First-principles data

Q: What does r²SCAN give for Cl trapped at a vacancy of Al in intermetallic RhAl (No. 221) (8 Rh and 6 Al around the chlorine atom) (remark: not checked against measurements; the small cell strains the interstitial, raising its energy)?
A: The Eb of interstitial Cl to the vacancy (no ZPE, Eb > 0 for attraction) is 4.35 eV and the interstitial Cl–vacancy binding energy including zero-point energy (positive = attractive) is 4.39 eV.

Q: What does RPBE on rescaled r²SCAN geometries give for Cl trapped at a vacancy in Ta (No. 229) (Cl in 5-fold Ta coordination) (remark: not checked against measurements)?
A: The Eb of interstitial Cl to the vacancy (no ZPE, Eb > 0 for attraction) is 3.10 eV and the trapping energy of interstitial chlorine at the vacancy (positive if trapping is favourable, including r2SCAN zero-point energy) is 3.13 eV.

Task: estimate the r²SCAN on rescaled RPBE geometries result for Cl trapped at a vacancy in Ni (No. 225) (FM order, CN(Cl–Ni) = 12) (remark: not checked against measurements; this functional tends to overestimate metals' moments).
Answer: Eb of interstitial Cl to the vacancy (no ZPE, Eb > 0 for attraction) 4.18 eV and energy released on trapping interstitial chlorine at the vacancy (positive if exothermic, with RPBE zero-point correction) 4.23 eV

Task: estimate the PBEsol on rescaled r²SCAN geometries result for Cl trapped at a vacancy of N in ZrN (Fm-3m) (Cl next to 6 Zr and 12 N) (remark: not checked against measurements; the small cell strains the interstitial, raising its energy).
Answer: Eb of interstitial Cl to the vacancy (no ZPE, Eb > 0 for attraction) 5.82 eV and trapping energy of interstitial chlorine at the vacancy (positive if trapping is favourable, including r2SCAN zero-point energy) 5.82 eV

Q: What does r²SCAN give for Cl trapped at a vacancy of Au in intermetallic AuAl2 (No. 225) (Cl in 8-fold Al coordination) (remark: not checked against measurements)?
A: The Eb of interstitial Cl to the vacancy (no ZPE, Eb > 0 for attraction) is 2.90 eV.

Task: estimate the r²SCAN+rVV10 on rescaled r²SCAN geometries result for Cl trapped at a vacancy of Al in intermetallic Ni3Al (No. 221) (Cl in 12-fold Ni coordination) (remark: not checked against measurements; run without spin, though r2SCAN would give the crystal moments; the small cell strains the interstitial, raising its energy).
Answer: Eb of interstitial Cl to the vacancy (no ZPE, Eb > 0 for attraction) 3.94 eV and trapping energy of interstitial chlorine at the vacancy (positive if trapping is favourable, including r2SCAN zero-point energy) 3.99 eV

Task: estimate the PBEsol on rescaled r²SCAN geometries result for Cl trapped at a vacancy of Al in intermetallic CoAl (No. 221) (8 Co and 1 Al around the chlorine atom) (remark: not checked against measurements; run without spin, though r2SCAN would give the crystal moments; the small cell strains the interstitial, raising its energy).
Answer: Eb of interstitial Cl to the vacancy (no ZPE, Eb > 0 for attraction) 5.38 eV and trapping energy of interstitial chlorine at the vacancy (positive if trapping is favourable, including r2SCAN zero-point energy) 5.41 eV